PBE0 gives a P–Si defect pair ($\mathrm{P_{Si}}$–$\mathrm{Si_{N}}$) in beta-trisilicon tetranitride (remark: some electrons of P_Si–Si_N(-3) may be the host's own; some electrons of P_Si–Si_N(-4) may be the host's own; P_Si–Si_N(-4) may not be converged; P_Si–Si_N can rearrange into a lower defect; the host may rearrange around P_Si–Si_N(-4)) an E(-3/-4) - E$_{VBM}$ of 5.77 eV.

r²SCAN gives a neutral Nb vacancy in Nb3AlC2 (space group P63/mmc) (site 4f at 1/3 2/3 0.13, Nb-rich) a formation energy of the unrelaxed defect of 4.61 eV and a net moment change of 0.0 Bohr magnetons.

r2SCAN+rVV10 with HSE06 band edges gives Sc on the Bi site in BiScTe$_{3}$ (space group R3m, no. 160) (at the defect's most favorable μ limit) a formation energy (charge 0, Fermi level at VBM) of 0.21 eV.

r2SCAN+rVV10 gives the CsGdS$_{2}$ (10$\bar{1}$4) surface (space group R$\bar{3}$m, no. 166) (top layer S, then CsGd) an outward displacement of the outermost S atoms relative to the slab centre of -0.06 Å.

r2SCAN+rVV10 with HSE06 band edges gives Zn vacancy in CsTmZnSe3 (space group Cmcm) (remark: further charges may be stable) a number of unpaired electrons in the +2 charge state of 0.00, a number of unpaired electrons in the 0 charge state of 0.00, a number of unpaired electrons in the -1 charge state of 1 and a number of unpaired electrons in the -2 charge state of 0.00.

HSE gives Zn vacancy in Zn3BeTe4 (space group P-43m) (remark: further charges may be stable) an E(-1/-2) - E$_{VBM}$ of 0.57 eV and an E$_{CBM}$ - E(-1/-2) of 2.21 eV.

r2SCAN with HSE06 band edges gives Cr on Sn's site in Be2SnSiAs4 (space group I-4) a luminescence band width at 300 K for capture of a hole by the defect with charge -1 of 0.21 eV.

r²SCAN gives a hole trapped by its own lattice distortion in KSnPS$_{4}$ (space group P2$_{1}$/c, no. 14) a polaron binding energy of 0.36 eV, an energy level above the valence band maximum of 1.16 eV, a structural distortion energy ΔE$_{dist}$ of 0.80 eV and an activation energy for hopping of 0.23 eV.